Formula, Symmetry, System, Functional, Remark, ΔE_sub [eV]
BaMoO3, P63/mmc, "molybdenum-site antimony, on 1 of 8 sublattice sites", HSE06, doubtful: it includes the strain energy of another functional's geometry, 3.31
copper(II) metasilicate, Pmma, "oxygen-site chlorine (2-fold site), on 1 of 18 sublattice sites", optPBE-vdW, not the ground state; doubtful: it includes the strain energy of another functional's geometry, 3.39
Fe13Ge3, Pm-3m, "iron-site magnesium (site 2 of 4), on 1 of 26 sublattice sites", r2SCAN, -, 1.34
Nb3In, Pm-3n, "niobium-site vanadium, on 1 of 24 sublattice sites", BEEF-vdW, doubtful: it includes the strain energy of another functional's geometry, 0.36
V2W3C2N3, P3m1, "tungsten-site molybdenum (site 3 of 3), on 1 of 12 sublattice sites", GAM, doubtful: it includes the strain energy of another functional's geometry, -0.29
rock-salt stannous selenide, Fm-3m, "tin-site lithium, on 1 of 16 sublattice sites", r²SCAN+rVV10+SOC, doubtful, -1.57
ZrAuIn, P63mc, "zirconium-site hafnium, on 1 of 12 sublattice sites", PBEsol, -, 0.34
YRu4P12, Im-3, "S substituting for P, 1 in 24", r2SCAN, -, -0.30